Calculated properties

Crystal, Case, Theory, Remark, Transition level (+1/-1) below Ec [eV]
Cl_O in a-InGaZnO₄ (cooling rate 270 K/ps), "on the oxygen site formerly bound to gallium at 1.87 Å, zinc at 2.03 and 2.05 Å and indium at 2.26 Å", DD-PBE0, a learned potential made the glass; not checked against measurements; one site in one model; includes a lasting rearrangement of the glass, 0.11